Calculated properties

- TaMo₂WN₂ in P4mm: LDA theoretical bandgap energy 0.0 eV
- Pb₂SiGe₃ in P3m1: r2SCAN lowest q = 0 optical phonon frequency ν_opt (minus sign if imaginary) 30.04 cm-1
- CdAgCl₃ in P3̄1m: r2SCAN (remark: doubtful) direction-averaged hole mass mh (harmonic mean) 1.500 mₑ
- SrLiO₂ in P4/mmm, on the lattice of SrAgO2: r2SCAN+D3(BJ)-ATM (remark: doubtful) ħω_p,c 1.169 eV, out-of-plane (c-axis) ρλ product 49.32 10⁻¹⁶ Ω m²
- Rh3Zn in P4/mmm, on the lattice of Cu3Zn: LDA (VWN) N(E) within ~0.2 eV of EF 1.013 states/eV per atom, average band velocity magnitude at EF 3.540 10⁵ m/s
- HfZr₂BC in C2/c: r2SCAN N(E) within ~0.4 eV of EF 0.446 states/eV per atom, highest Γ-point phonon frequency of the simulation cell 600.9 cm-1, ΔE_mix vs. Immm HfZr₂C₂ and Immm HfZr₂B₂ -4.991 meV per atom
- Sr₆Te₂S₃Se in C2: HSE06 theoretical bandgap energy 2.8 eV
- Nb₂TiSnS₈ in P1̄, +1.5% uniaxial strain along [001]: r2SCAN+D3(BJ) longest S–X distance (X = first-shell neighbor) 2.580 Å, average transverse strain -0.293 %
- LaYSe₄ in C2/m: HSE06 Debye temperature derived from elastic moduli 216.3 K
- KNaLiVS₄ in I4̄: SevenNet-l3i5 (machine-learned potential) isotropic shear modulus μ (Hill approximation) 8.42 GPa, isotropic Young's modulus in the Voigt–Reuss–Hill (VRH) scheme 22.27 GPa, elastic stiffness constant C11 42.09 GPa, elastic stiffness constant C12 18.26 GPa, elastic stiffness constant C13 16.10 GPa, elastic stiffness constant C33 19.57 GPa
- Mg₃HgTe₄ in Pm: r2SCAN (remark: without LO-TO splitting) highest optical phonon frequency at Γ 268 cm-1
- BaSrH₃I in C2/m: PET-OMat-S (machine-learned potential) ΔEf -0.9 eV/atom